Compound, Space group, Theory, Bulk modulus [GPa], lab value
MgHgS2, P-4m2, PBEsol, 59, -
NaCl-type lanthanum arsenide, -, LDA, 77, bulk modulus 92 GPa